Computed values

## polar orthorhombic (Pca21) HfO2 with Ti on 18.8% of the cation sites, stress-free, one quasi-random Hf26Ti6O64 cell, single domain, axis 1 the long one and 3 along the polarization as counted from fluorite
GGA-PBEsol results
remark: not checked against measurements; uncertain, as one strain is very soft; functionals disagree widely
piezoelectric coefficient d<sub>33</sub>: -2.5 pm/V